Crystal  Space group  System  Theory  Theoretical band gap [eV]
Hf2Ni2Sn  P42/mnm  (100) facet, 7.0 Å film  HISS  0.0